Relaxed structures from a DFT study of these cases:
- Mo(CO)6 adsorbed on a full inhibitor layer of trimethoxy(phenyl)silane (bound by SiPh(OMe)3 + H* → SiC8H11O2* + CH4O; 1.8 per nm²) on amorphous Al2O3 with 7.2 OH per nm²
- the reaction [C8H11O2Si]* + Mo(CO)6 → [C8H11O2Si]Mo(CO)5* + CO at a full inhibitor layer of trimethoxy(phenyl)silane (bound by SiPh(OMe)3 + H* → SiC8H11O2* + CH4O; 1.8 per nm²) on amorphous Al2O3 with 7.2 OH per nm²
- the reaction Mo(CO)6 → Mo(CO)5* + CO at a full inhibitor layer of trimethoxy(phenyl)silane (bound by SiPh(OMe)3 + H* → SiC8H11O2* + CH4O; 1.8 per nm²) on amorphous Al2O3 with 7.2 OH per nm²
- Mo(CO)6 adsorbed on a full inhibitor layer of trimethoxy(phenyl)silane (bound by SiPh(OMe)3 + H* → SiC8H11O2* + CH4O; 1.8 per nm²), less one molecule per cell, on amorphous Al2O3 with 7.2 OH per nm²
- the reaction Mo(CO)6 → Mo(CO)5* + CO at a full inhibitor layer of trimethoxy(phenyl)silane (bound by SiPh(OMe)3 + H* → SiC8H11O2* + CH4O; 1.8 per nm²), less one molecule per cell, on amorphous Al2O3 with 7.2 OH per nm²
- the reaction [C8H11O2Si]* + Mo(CO)6 → [C8H11O2Si]Mo(CO)5* + CO at a full inhibitor layer of trimethoxy(phenyl)silane (bound by SiPh(OMe)3 + H* → SiC8H11O2* + CH4O; 1.8 per nm²), less one molecule per cell, on amorphous Al2O3 with 7.2 OH per nm²

They can include metastable forms and reference structures, such as a clean host or a free molecule. Learned potentials proposed many of the starting structures, and made any amorphous part.

A slab (Al36C22H34MoO71Si2), relaxed in r2SCAN+rVV10 with the first 52 atoms held:
166
Lattice="10.3634 0 0 -0.0736 10.699 0 0 0 32.5" pbc="T T F"
H 0.559 4.656 6
H 9.607 0.713 6.199
H 5.632 10.403 6.731
O 0.467 5.129 6.829
O 9.748 10.666 6.761
H 9.216 6.821 7.071
O 5.081 10.394 7.52
H 5.85 3.325 7.611
H 1.074 0.032 7.696
O 8.667 6.339 7.703
O 9.895 2.857 7.856
O 7.309 9.059 7.923
O 7.394 1.112 8.008
O 5.21 2.731 8.013
O 2.407 3.369 8.13
Al 9.449 4.684 8.081
Al 1.776 5.05 8.104
O 2.843 6.349 8.106
Al 8.641 10.293 8.097
O 1.708 0.529 8.281
Al 1.059 2.227 8.485
Al 5.694 1.061 8.626
O 7.882 4.029 8.639
O 9.609 8.793 8.656
Al 8.473 2.212 8.85
Al 5.698 9.097 8.78
Al 8.071 7.672 8.858
O 3.776 9.044 9.201
Al 3.864 3.176 9.336
O 0.419 4.942 9.326
O 9.387 0.712 9.424
Al 3.141 7.388 9.432
O 4.031 1.361 9.509
O 6.329 7.542 9.528
Al 2.936 10.63 9.5
O 5.972 10.427 9.972
Al 6.879 4.149 10.114
O 0.801 2.328 10.245
O 5.134 4.168 10.174
Al 10.305 8.272 10.16
O 1.593 7.613 10.329
O 9.011 7.104 10.36
O 7.605 2.534 10.503
O 2.728 4.054 10.619
Al 0.226 0.58 10.739
O 4.096 6.629 10.674
Al 0.954 4.024 10.781
O 1.936 10.629 10.955
O 7.274 5.504 11.122
Al 5.875 6.843 11.183
O 9.971 9.604 11.252
Al 4.009 4.947 11.604
Al 5.87 10.107 11.632
Al 8.895 5.926 11.702
O 10.069 4.545 11.957
Al 8.003 1.812 12.09
Al 1.998 7.28 12.079
O 9.723 1.301 12.224
O 6.383 8.455 12.199
O 4.378 10.563 12.477
O 6.862 0.546 12.579
O 2.488 5.659 12.57
O 5.232 5.983 12.624
O 0.287 7.429 12.66
Al 2.55 10.398 12.674
O 4.493 3.6 12.795
Al 10.108 9.13 12.903
O 2.738 8.543 13.063
O 7.593 3.112 13.166
O 2.299 1.425 13.324
O 8.633 5.938 13.501
O 0.894 10.23 13.532
Al 0.365 1.204 13.752
Al 3.514 2.539 13.777
Al 6.008 3.347 13.809
Al 9.711 4.347 13.831
Al 7.102 8.52 13.881
Al 5.434 0.24 13.996
O 8.853 8.592 13.987
Al 2.274 5.413 14.304
Al 5.149 6.179 14.329
O 0.196 2.871 14.394
Al 9.962 7.045 14.445
O 5.062 1.902 14.472
O 0.57 5.519 14.536
H 1.636 3.343 14.842
O 2.587 3.717 14.772
O 6.54 7.144 14.786
O 6.686 10 14.789
O 6.021 4.732 14.925
O 3.504 6.588 14.888
Al 2.853 8.364 14.944
O 4.076 9.856 14.859
O 9.461 0.797 15.032
Al 7.646 5.632 15.082
O 0.99 8.044 15.188
O 8.623 4.157 15.318
Al 9.189 2.514 15.762
H 4.191 9.897 15.822
Al 8.022 10.665 15.777
O 8.902 6.711 15.958
H 0.811 8.392 16.076
O 7.55 1.645 16.185
H 3.491 0.887 16.393
H 9.434 6.206 16.62
O 2.962 8.68 16.684
H 6.944 1.964 16.861
H 3.881 3.249 16.889
H 8.597 8.646 16.928
H 0.893 0.456 16.972
H 1.664 6.449 17.034
H 2.079 4.712 17.133
O 8.297 9.55 17.107
O 9.932 2.672 17.316
C 3.605 1.188 17.43
O 5.555 7.752 17.523
C 1.536 5.533 17.61
C 3.782 2.539 17.701
O 0.142 5.239 17.7
H 7.57 5.597 17.905
C 0.631 0.164 17.993
H 9.914 0.132 18.07
Si 2.67 9.262 18.143
C 6.056 8.483 18.246
O 1.056 9.556 18.297
Si 10.017 3.819 18.422
C 3.491 0.24 18.454
H 1.966 5.708 18.598
H 1.019 0.911 18.683
O 6.502 1.879 18.801
C 7.432 5.061 18.842
C 6.835 0.779 18.875
C 3.815 2.978 19.014
C 9.9 7.516 18.954
H 3.925 4.033 19.224
H 5.503 5.946 19.179
O 3.094 8.113 19.215
C 8.432 4.203 19.316
Mo 7.353 9.622 19.375
O 0.763 3.35 19.521
C 6.267 5.282 19.565
C 3.567 0.711 19.773
O 0.124 7.225 19.877
C 3.725 2.061 20.051
C 8.928 10.463 20.348
H 3.474 0.022 20.602
C 8.217 3.582 20.554
H 2.043 4.529 20.631
C 7.751 8.013 20.573
C 2.891 8.12 20.621
C 1.072 4.032 20.724
C 6.088 4.666 20.797
H 8.964 2.901 20.947
H 2.645 7.105 20.938
H 2.064 8.774 20.912
C 6.248 9.973 20.929
O 9.867 0.188 20.969
H 0.321 4.782 20.984
H 3.772 2.395 21.082
H 3.803 8.438 21.13
C 7.063 3.814 21.293
H 5.188 4.857 21.372
H 1.135 3.301 21.533
O 7.889 7.29 21.453
O 5.621 10.204 21.874
H 6.928 3.328 22.252

A slab (Al36C21H34MoO70Si2), relaxed in r2SCAN+rVV10 with the first 52 atoms held:
164
Lattice="10.3634 0 0 -0.0736 10.699 0 0 0 32.5" pbc="T T F"
H 0.559 4.656 6
H 9.607 0.713 6.199
H 5.632 10.403 6.731
O 0.467 5.129 6.829
O 9.748 10.666 6.761
H 9.216 6.821 7.071
O 5.081 10.394 7.52
H 5.85 3.325 7.611
H 1.074 0.032 7.696
O 8.667 6.339 7.703
O 9.895 2.857 7.856
O 7.309 9.059 7.923
O 7.394 1.112 8.008
O 5.21 2.731 8.013
O 2.407 3.369 8.13
Al 9.449 4.684 8.081
Al 1.776 5.05 8.104
O 2.843 6.349 8.106
Al 8.641 10.293 8.097
O 1.708 0.529 8.281
Al 1.059 2.227 8.485
Al 5.694 1.061 8.626
O 7.882 4.029 8.639
O 9.609 8.793 8.656
Al 8.473 2.212 8.85
Al 5.698 9.097 8.78
Al 8.071 7.672 8.858
O 3.776 9.044 9.201
Al 3.864 3.176 9.336
O 0.419 4.942 9.326
O 9.387 0.712 9.424
Al 3.141 7.388 9.432
O 4.031 1.361 9.509
O 6.329 7.542 9.528
Al 2.936 10.63 9.5
O 5.972 10.427 9.972
Al 6.879 4.149 10.114
O 0.801 2.328 10.245
O 5.134 4.168 10.174
Al 10.305 8.272 10.16
O 1.593 7.613 10.329
O 9.011 7.104 10.36
O 7.605 2.534 10.503
O 2.728 4.054 10.619
Al 0.226 0.58 10.739
O 4.096 6.629 10.674
Al 0.954 4.024 10.781
O 1.936 10.629 10.955
O 7.274 5.504 11.122
Al 5.875 6.843 11.183
O 9.971 9.604 11.252
Al 4.009 4.947 11.604
Al 5.874 10.112 11.632
Al 8.894 5.926 11.706
O 10.073 4.553 11.962
Al 8.002 1.815 12.09
Al 1.999 7.28 12.083
O 9.724 1.31 12.209
O 6.384 8.453 12.187
O 4.377 10.554 12.473
O 6.863 0.552 12.572
O 2.48 5.652 12.568
O 5.233 5.983 12.624
O 0.292 7.438 12.678
Al 2.549 10.394 12.68
O 4.485 3.605 12.803
Al 10.106 9.137 12.905
O 2.741 8.537 13.073
O 7.587 3.112 13.168
O 2.3 1.434 13.312
O 8.642 5.944 13.512
O 0.893 10.239 13.527
Al 0.373 1.221 13.725
Al 3.508 2.545 13.789
Al 6.003 3.348 13.808
Al 9.722 4.359 13.839
Al 7.093 8.519 13.864
Al 5.396 0.243 13.999
O 8.846 8.604 13.992
Al 2.278 5.404 14.304
Al 5.151 6.174 14.332
O 0.209 2.881 14.38
O 5.058 1.908 14.479
Al 9.978 7.061 14.468
O 0.578 5.532 14.557
O 2.588 3.715 14.798
O 6.542 7.146 14.78
O 6.646 9.997 14.762
H 1.634 3.343 14.859
O 6.027 4.732 14.924
O 3.504 6.575 14.875
O 3.994 9.923 14.868
O 9.437 0.816 14.967
Al 2.86 8.349 14.957
Al 7.646 5.626 15.079
O 0.993 8.079 15.226
O 8.626 4.15 15.322
Al 8.024 10.648 15.704
Al 9.201 2.504 15.754
H 4.102 9.975 15.833
O 8.896 6.709 15.979
H 0.795 8.464 16.104
O 7.6 1.594 16.272
H 3.232 0.887 16.491
H 8.541 8.501 16.586
H 9.396 6.188 16.662
O 3.106 8.57 16.7
O 8.346 9.403 16.892
H 0.79 0.47 16.998
H 7.036 1.854 17.008
H 3.75 3.203 17.09
H 1.419 6.544 17.122
H 1.945 4.846 17.234
O 10.036 2.656 17.259
C 3.432 1.125 17.533
O 5.47 6.984 17.528
C 1.353 5.634 17.713
O -0.023 5.254 17.818
C 3.688 2.447 17.865
C 0.448 10.693 17.942
C 6.119 7.808 17.992
O 0.955 9.348 17.994
H 9.732 10.645 18.015
Si 2.6 9.138 18.105
H 7.472 5.376 18.163
Si 10.016 3.735 18.435
C 3.359 0.121 18.509
H 1.777 5.84 18.696
C 6.633 0.215 18.803
H 0.907 0.606 18.756
O 6.401 1.343 18.817
Mo 7.399 9.086 18.987
C 7.406 4.783 19.071
C 3.84 2.802 19.196
O 2.926 8.05 19.271
C 8.431 3.887 19.389
O 0.831 3.315 19.482
H 4.015 3.836 19.457
C 8.696 7.614 19.568
H 5.566 5.711 19.683
C 3.553 0.503 19.843
C 6.334 4.988 19.929
O 9.48 6.962 20.092
C 3.779 1.83 20.185
C 8.683 10.098 20.182
C 2.284 8.015 20.541
C 8.312 3.158 20.58
C 6.32 8.737 20.581
H 1.494 8.767 20.623
H 3.446 10.454 20.628
C 1.09 3.979 20.708
H 2.074 4.454 20.667
H 1.827 7.033 20.683
H 9.087 2.451 20.854
H 0.34 4.742 20.935
O 9.378 10.585 20.956
C 6.253 4.273 21.119
H 3.915 2.105 21.225
H 3.028 8.179 21.323
C 7.233 3.342 21.435
H 1.096 3.244 21.516
O 5.652 8.527 21.5
H 5.425 4.447 21.797
H 7.169 2.772 22.355

A slab (Al36C22H34MoO71Si2), relaxed in r2SCAN+rVV10 with the first 52 atoms held:
166
Lattice="10.3634 0 0 -0.0736 10.699 0 0 0 32.5" pbc="T T F"
H 0.559 4.656 6
H 9.607 0.713 6.199
H 5.632 10.403 6.731
O 0.467 5.129 6.829
O 9.748 10.666 6.761
H 9.216 6.821 7.071
O 5.081 10.394 7.52
H 5.85 3.325 7.611
H 1.074 0.032 7.696
O 8.667 6.339 7.703
O 9.895 2.857 7.856
O 7.309 9.059 7.923
O 7.394 1.112 8.008
O 5.21 2.731 8.013
O 2.407 3.369 8.13
Al 9.449 4.684 8.081
Al 1.776 5.05 8.104
O 2.843 6.349 8.106
Al 8.641 10.293 8.097
O 1.708 0.529 8.281
Al 1.059 2.227 8.485
Al 5.694 1.061 8.626
O 7.882 4.029 8.639
O 9.609 8.793 8.656
Al 8.473 2.212 8.85
Al 5.698 9.097 8.78
Al 8.071 7.672 8.858
O 3.776 9.044 9.201
Al 3.864 3.176 9.336
O 0.419 4.942 9.326
O 9.387 0.712 9.424
Al 3.141 7.388 9.432
O 4.031 1.361 9.509
O 6.329 7.542 9.528
Al 2.936 10.63 9.5
O 5.972 10.427 9.972
Al 6.879 4.149 10.114
O 0.801 2.328 10.245
O 5.134 4.168 10.174
Al 10.305 8.272 10.16
O 1.593 7.613 10.329
O 9.011 7.104 10.36
O 7.605 2.534 10.503
O 2.728 4.054 10.619
Al 0.226 0.58 10.739
O 4.096 6.629 10.674
Al 0.954 4.024 10.781
O 1.936 10.629 10.955
O 7.274 5.504 11.122
Al 5.875 6.843 11.183
O 9.971 9.604 11.252
Al 4.009 4.947 11.604
Al 5.887 10.11 11.64
Al 8.886 5.935 11.706
O 10.052 4.547 11.95
Al 8.015 1.807 12.083
Al 1.995 7.275 12.088
O 9.746 1.322 12.222
O 6.378 8.441 12.19
O 4.391 10.524 12.504
O 6.894 0.538 12.578
O 2.481 5.654 12.565
O 5.23 5.974 12.618
O 0.277 7.433 12.67
Al 2.555 10.39 12.691
O 4.517 3.56 12.751
Al 10.098 9.13 12.896
O 2.73 8.536 13.086
O 7.633 3.1 13.181
O 2.312 1.421 13.334
O 8.61 5.937 13.513
O 0.88 10.226 13.543
Al 0.411 1.212 13.719
Al 3.502 2.586 13.82
Al 6.012 3.325 13.771
Al 9.672 4.37 13.804
Al 7.073 8.488 13.872
Al 5.372 0.226 14.039
O 8.822 8.631 13.959
Al 2.275 5.365 14.307
Al 5.132 6.14 14.322
O 0.308 2.922 14.351
O 5.067 1.9 14.479
O 0.553 5.513 14.517
Al 9.961 7.042 14.452
H 1.246 3.26 14.652
O 2.643 3.747 14.787
O 6.49 7.14 14.812
O 6.638 9.971 14.787
O 6.037 4.705 14.89
O 3.497 6.575 14.883
O 3.931 9.939 14.922
O 9.447 0.93 14.975
Al 2.844 8.327 14.969
Al 7.625 5.628 15.147
O 0.988 8.033 15.216
O 8.644 4.136 15.31
Al 8.072 10.623 15.642
Al 9.068 2.509 15.854
O 8.875 6.746 15.927
H 3.962 10.094 15.879
H 0.836 8.179 16.163
O 7.521 1.529 16.271
H 8.587 7.563 16.382
H 2.488 0.835 16.635
O 3.003 8.513 16.744
H 1.158 4.688 16.803
O 8.549 9.454 16.825
H 7.048 1.586 17.11
H 3.184 3.141 17.062
H 9.426 9.519 17.22
O 9.823 2.69 17.398
H 5.131 5.345 17.416
C 2.975 1.072 17.581
H 6.857 3.631 17.577
H 0.881 6.23 17.64
C 1.327 5.234 17.733
C 3.352 2.388 17.823
H 2.402 5.339 17.893
C 6.084 5.592 17.874
C 7.076 4.618 17.968
Si 2.605 8.996 18.207
H 5.524 7.619 18.323
O 0.943 8.847 18.274
C 6.304 6.869 18.384
C 3.184 0.061 18.532
Si 9.74 3.698 18.64
C 8.317 4.897 18.558
O 0.765 4.539 18.84
C 3.928 2.727 19.044
C 8.516 6.193 19.047
C 7.525 7.163 18.978
C 7.055 0.724 19.1
H 0.254 1.197 19.157
H 4.218 3.752 19.249
O 3.293 8.196 19.439
H 7.706 8.153 19.374
H 9.685 9.429 19.41
H 9.473 6.445 19.485
C 0.326 9.03 19.555
H 3.73 6.198 19.723
C 3.769 0.43 19.753
O 7.358 0.044 19.943
H 2.009 6.608 19.896
C 4.129 1.749 20.011
O 9.602 2.789 20.037
C 0.126 1.654 20.139
C 3.027 6.957 20.076
H 0.263 8.085 20.093
H 0.896 9.734 20.169
H 1.098 1.974 20.521
H 3.871 10.368 20.505
H 10.035 0.943 20.827
H 4.569 2.014 20.966
O 6.041 4.712 21.127
H 3.17 7.086 21.15
C 7.076 4.3 21.404
C 9.769 5.378 21.956
O 10.282 6.406 21.979
Mo 8.845 3.571 22.124
C 7.889 1.813 22.55
O 7.318 0.88 22.894
C 0.174 2.866 23.036
O 1.088 2.504 23.623
C 8.24 4.177 23.882
O 7.884 4.537 24.916

A slab (Al36C21H34MoO70Si2), relaxed in r2SCAN+rVV10 with the first 52 atoms held:
164
Lattice="10.3634 0 0 -0.0736 10.699 0 0 0 32.5" pbc="T T F"
H 0.559 4.656 6
H 9.607 0.713 6.199
H 5.632 10.403 6.731
O 0.467 5.129 6.829
O 9.748 10.666 6.761
H 9.216 6.821 7.071
O 5.081 10.394 7.52
H 5.85 3.325 7.611
H 1.074 0.032 7.696
O 8.667 6.339 7.703
O 9.895 2.857 7.856
O 7.309 9.059 7.923
O 7.394 1.112 8.008
O 5.21 2.731 8.013
O 2.407 3.369 8.13
Al 9.449 4.684 8.081
Al 1.776 5.05 8.104
O 2.843 6.349 8.106
Al 8.641 10.293 8.097
O 1.708 0.529 8.281
Al 1.059 2.227 8.485
Al 5.694 1.061 8.626
O 7.882 4.029 8.639
O 9.609 8.793 8.656
Al 8.473 2.212 8.85
Al 5.698 9.097 8.78
Al 8.071 7.672 8.858
O 3.776 9.044 9.201
Al 3.864 3.176 9.336
O 0.419 4.942 9.326
O 9.387 0.712 9.424
Al 3.141 7.388 9.432
O 4.031 1.361 9.509
O 6.329 7.542 9.528
Al 2.936 10.63 9.5
O 5.972 10.427 9.972
Al 6.879 4.149 10.114
O 0.801 2.328 10.245
O 5.134 4.168 10.174
Al 10.305 8.272 10.16
O 1.593 7.613 10.329
O 9.011 7.104 10.36
O 7.605 2.534 10.503
O 2.728 4.054 10.619
Al 0.226 0.58 10.739
O 4.096 6.629 10.674
Al 0.954 4.024 10.781
O 1.936 10.629 10.955
O 7.274 5.504 11.122
Al 5.875 6.843 11.183
O 9.971 9.604 11.252
Al 4.009 4.947 11.604
Al 5.885 10.112 11.639
Al 8.888 5.936 11.707
O 10.048 4.541 11.949
Al 8.017 1.81 12.084
Al 1.994 7.272 12.085
O 9.746 1.321 12.227
O 6.374 8.441 12.187
O 4.386 10.526 12.496
O 6.885 0.55 12.575
O 2.481 5.652 12.564
O 5.23 5.973 12.619
O 0.273 7.424 12.662
Al 2.552 10.388 12.69
O 4.521 3.56 12.752
Al 10.099 9.123 12.893
O 2.726 8.534 13.083
O 7.645 3.107 13.187
O 2.308 1.419 13.339
O 8.602 5.928 13.515
O 0.877 10.221 13.544
Al 0.405 1.205 13.731
Al 3.499 2.586 13.816
Al 6.016 3.323 13.774
Al 9.655 4.356 13.802
Al 7.067 8.48 13.868
O 8.817 8.615 13.944
Al 5.369 0.227 14.029
Al 2.268 5.362 14.305
Al 5.129 6.135 14.324
O 0.299 2.915 14.369
O 5.064 1.9 14.478
O 0.544 5.507 14.503
Al 9.954 7.037 14.45
H 1.237 3.258 14.664
O 2.639 3.746 14.783
O 6.485 7.136 14.815
O 6.629 9.964 14.77
O 6.037 4.701 14.899
O 3.493 6.572 14.884
O 3.935 9.935 14.911
O 9.449 0.919 14.995
Al 2.842 8.326 14.967
Al 7.626 5.63 15.152
O 0.986 8.026 15.213
O 8.648 4.137 15.33
Al 8.052 10.617 15.636
Al 9.059 2.501 15.869
O 8.87 6.747 15.932
H 3.989 10.07 15.869
H 0.808 8.235 16.145
O 7.487 1.535 16.207
H 8.583 7.583 16.362
H 2.599 0.918 16.524
O 3.019 8.532 16.741
H 0.578 5.039 16.752
O 8.531 9.405 16.771
H 6.885 1.617 16.952
H 3.312 3.216 16.958
H 9.404 9.494 17.168
H 5.211 5.435 17.383
C 3.019 1.163 17.499
O 9.747 2.637 17.452
H 6.924 3.699 17.478
H 2.185 5.264 17.479
C 3.411 2.475 17.744
C 1.109 5.347 17.654
C 6.132 5.625 17.926
H 0.861 6.393 17.854
C 7.113 4.638 17.986
O 0.892 8.988 18.12
Si 2.558 9.104 18.154
C 3.138 0.166 18.48
H 5.557 7.608 18.535
C 6.32 6.839 18.58
O 6.669 0.629 18.74
Si 9.751 3.653 18.688
C 8.31 4.838 18.688
O 0.759 4.54 18.775
C 3.895 2.827 18.999
H 4.184 3.851 19.207
H 3.358 6.272 19.153
H -0.013 10.501 19.229
C 8.471 6.066 19.345
C 7.488 7.049 19.3
H 9.579 8.9 19.305
C 0.171 9.422 19.28
O 3.148 8.319 19.451
C 7.162 1.158 19.638
C 3.626 0.55 19.738
H 1.437 2.363 19.805
H 7.629 7.986 19.828
H 9.387 6.258 19.896
C 2.941 6.982 19.873
C 3.983 1.867 20
H 1.878 6.76 20
O 9.785 2.807 20.133
H 0.722 9.198 20.197
H 3.655 10.503 20.519
C 0.723 2.402 20.623
H 3.451 6.847 20.827
H 4.329 2.144 20.987
H 0.629 1.417 21.076
C 6.789 3.646 21.148
O 6.009 4.485 21.175
Mo 7.968 1.972 21.303
H 1.065 3.122 21.369
C 8.815 0.16 21.677
O 9.069 9.794 21.956
C 6.476 1.242 22.328
O 5.589 0.803 22.923
C 8.78 2.713 23.053
O 9.176 3.086 24.057

A slab (Al36C14H24MoO69Si), relaxed in r2SCAN+rVV10 with the first 52 atoms held:
145
Lattice="10.3634 0 0 -0.0736 10.699 0 0 0 30" pbc="T T F"
H 0.559 4.656 6
H 9.607 0.713 6.199
H 5.632 10.403 6.731
O 0.467 5.129 6.829
O 9.748 10.666 6.761
H 9.216 6.821 7.071
O 5.081 10.394 7.52
H 5.85 3.325 7.611
H 1.074 0.032 7.696
O 8.667 6.339 7.703
O 9.895 2.857 7.856
O 7.309 9.059 7.923
O 7.394 1.112 8.008
O 5.21 2.731 8.013
O 2.407 3.369 8.13
Al 9.449 4.684 8.081
Al 1.776 5.05 8.104
O 2.843 6.349 8.106
Al 8.641 10.293 8.097
O 1.708 0.529 8.281
Al 1.059 2.227 8.485
Al 5.694 1.061 8.626
O 7.882 4.029 8.639
O 9.609 8.793 8.656
Al 8.473 2.212 8.85
Al 5.698 9.097 8.78
Al 8.071 7.672 8.858
O 3.776 9.044 9.201
Al 3.864 3.176 9.336
O 0.419 4.942 9.326
O 9.387 0.712 9.424
Al 3.141 7.388 9.432
O 4.031 1.361 9.509
O 6.329 7.542 9.528
Al 2.936 10.63 9.5
O 5.972 10.427 9.972
Al 6.879 4.149 10.114
O 0.801 2.328 10.245
O 5.134 4.168 10.174
Al 10.305 8.272 10.16
O 1.593 7.613 10.329
O 9.011 7.104 10.36
O 7.605 2.534 10.503
O 2.728 4.054 10.619
Al 0.226 0.58 10.739
O 4.096 6.629 10.674
Al 0.954 4.024 10.781
O 1.936 10.629 10.955
O 7.274 5.504 11.122
Al 5.875 6.843 11.183
O 9.971 9.604 11.252
Al 4.009 4.947 11.604
Al 5.887 10.117 11.64
Al 8.89 5.937 11.707
O 10.042 4.54 11.944
Al 8.024 1.813 12.085
Al 1.995 7.261 12.078
O 9.747 1.318 12.217
O 6.37 8.453 12.205
O 4.394 10.536 12.503
O 6.881 0.558 12.582
O 2.483 5.646 12.575
O 5.231 5.976 12.618
O 0.267 7.405 12.64
Al 2.56 10.396 12.682
O 4.522 3.557 12.757
Al 10.106 9.112 12.892
O 2.732 8.535 13.059
O 7.67 3.123 13.188
O 2.323 1.417 13.352
O 8.592 5.912 13.521
O 0.885 10.219 13.528
Al 0.405 1.196 13.718
Al 3.511 2.588 13.84
Al 6.029 3.339 13.763
Al 9.62 4.34 13.799
Al 7.072 8.504 13.888
O 8.819 8.597 13.93
Al 5.396 0.237 14.028
O 0.296 2.913 14.32
Al 2.261 5.357 14.321
Al 5.132 6.147 14.322
Al 9.95 7.008 14.419
O 5.098 1.909 14.489
O 0.534 5.481 14.514
H 1.224 3.257 14.628
O 2.641 3.742 14.809
O 6.485 7.153 14.83
O 6.666 10.005 14.812
O 6.038 4.71 14.886
O 3.493 6.58 14.881
Al 2.834 8.329 14.928
O 3.963 9.917 14.911
O 9.44 0.918 14.962
O 0.974 8.021 15.13
Al 7.622 5.629 15.182
O 8.647 4.128 15.373
Al 8.093 10.638 15.701
Al 9.198 2.514 15.892
O 8.896 6.765 15.924
H 3.989 10.097 15.863
H 0.819 8.232 16.06
H 8.624 7.633 16.302
O 7.702 1.533 16.469
O 2.87 8.53 16.708
O 8.595 9.376 16.783
H 2.356 1.337 16.993
H 6.982 1.744 17.072
H 3.762 3.351 17.107
H 0.596 3.25 17.216
H 9.452 9.491 17.215
O 10.257 2.599 17.258
O 6.885 5.546 17.385
C 3.28 1.309 17.568
C 4.06 2.458 17.647
O 0.941 5.85 17.782
Si 2.559 9.266 18.077
O 0.955 9.674 18.108
C 3.647 0.131 18.239
C 7.592 5.571 18.3
C 5.225 2.45 18.41
H 3.615 6.604 18.402
H 5.822 3.352 18.49
C 0.06 5.818 18.503
H 9.829 0.004 18.965
C 4.83 0.145 18.989
H 1.03 0.798 19.128
C 5.615 1.29 19.077
C 0.452 10.531 19.147
C 3.753 7.188 19.315
H 4.796 7.522 19.359
O 2.862 8.294 19.358
H 5.062 9.953 19.528
H 6.523 1.28 19.671
Mo 8.853 5.7 19.852
C 8.485 7.721 19.87
O 8.179 8.818 19.94
C 9.03 3.643 19.97
O 9.044 2.514 20.124
H 0.578 10.059 20.126
H 3.555 6.558 20.184
C 7.302 5.517 21.176
C 10.244 5.945 21.374
O 6.42 5.411 21.894
O 0.663 6.098 22.187
